Q: What does r²SCAN+rVV10 give for vacancy-compensated Gd-doped HfO2 (monoclinic, P21/c) with 12.5% Gd on cation sites and 3.12% vacancies on O sites (clamped to the polar phase's (111) plane at +2% biaxial strain, in its own lowest orientation, one quasi-random Hf28Gd4O62 cell)?
A: The Bader charge of Gd (average) is 2.20 e, the Bader charge of Hf (average) is 2.71 e and the Bader charge of O (average) is -1.37 e.

Q: What does r²SCAN+rVV10 give for antipolar orthorhombic Hf0.5Zr0.5O2 (space group Pbca) in which gadolinium and gallium substitute for 6.25% and 6.25% of the cations, respectively, and 3.12% of the oxygen sites are left empty to compensate (stress-free, one quasi-random Hf14Zr14Gd2Ga2O62 cell)?
A: The Bader charge of Gd (average) is 2.21 e, the Bader charge of Hf (average) is 2.72 e, the Bader charge of Zr (average) is 2.68 e, the Bader charge of Ga (average) is 2.00 e and the Bader charge of O (average) is -1.35 e.

Q: What does r²SCAN+rVV10 give for Gd/Nb-codoped Hf0.5Zr0.5O2 in the antipolar Pbca phase, 12.5 cation% Gd and 12.5 cation% Nb (stress-free, one quasi-random Hf12Zr12Gd4Nb4O64 cell)?
A: The Bader charge of Gd (average) is 2.20 e, the Bader charge of Hf (average) is 2.73 e, the Bader charge of Zr (average) is 2.69 e, the Bader charge of Nb (average) is 2.87 e and the Bader charge of O (average) is -1.33 e.

Task: estimate the r²SCAN+rVV10 result for the tetragonal (P42/nmc) phase of ZrO2 doped with Gd on 6.25% of cation sites, with 1.56% of the O sites vacant for charge compensation (clamped to the polar phase's (111) plane at +2% biaxial strain, in its own lowest orientation, one quasi-random Zr30Gd2O63 cell) (remark: the tetragonal cell is distorted, and is tetragonal only on average).
Answer: Bader charge of Gd (average) 2.22 e, Bader charge of Zr (average) 2.69 e and Bader charge of O (average) -1.35 e